Calculated properties

* boron phosphide (100) (F-43m) covered by calcium chloride (100) (Pnnm): r2SCAN+rVV10 with HSE06 band edges valence band step from BP to CaCl2 -2.99 eV, conduction band step from BP to CaCl2 2.10 eV
* silver indium selenide (110) (I-42d) covered by AlInAs2(112) (P-4m2) [zincblende (110)], fit 2: r2SCAN+rVV10 with HSE06 band edges (remark: not checked against measurements) valence band step from AgInSe2 to AlInAs2 0.33 eV, conduction band step from AgInSe2 to AlInAs2 0.85 eV
* film of titanium diantimonide (110) (I4/mcm) on InSbS3(001) (Pnma): r2SCAN+rVV10 shortest distance across the interface 2.40 Å, interface dipole potential step ΔV -0.10 eV
* Fd-3m ScNi2(100) on I4/mmm Y2BiO2(001): r2SCAN+rVV10 work per unit area to separate the interface into two free surfaces 2.48 J m-2, shortest distance across the interface 2.54 Å, ΔΦ (ScNi2 relative to Y2BiO2) -1.40 eV